DFT results

Q: What does DD-r2SCAN give for Ir on Si's site in α-quartz SiO2 (P3221) (in its lowest form at each charge) (remark: not checked against measurements)?
A: The relaxation volume ΔV_rel of the +1 charge state, Fermi energy at the valence band edge is -1.7 Å3, the relaxation volume in charge state +1 with the Fermi level at the conduction band minimum is 18.9 Å3, the formation energy shift per percent of tensile biaxial (001) strain, q = +1, at EF = EV is 35 meV/%, the rate of change of the formation energy with uniaxial-stress tensile strain along [100], q = +1, Fermi energy at the valence band edge, lowest value over orientations is -10 meV/% and the max. dE_f/dε over orientations (uniaxial stress ∥ [100], tensile ε > 0, q = +1, EF = E_VBM) is 51 meV/%.